Simulation summary

Calculations on NbMo2N in P4/nmm with PBEsol yield a minimum eigenvalue of the electron-phonon resistivity tensor ρe-ph at room temperature of 9.29 μΩ·cm, an electrical resistivity anisotropy ratio (max/min) of 3.47 and a line resistivity at 8 nm linewidth and 300 K (square cross-section) of 22.6 μΩ·cm.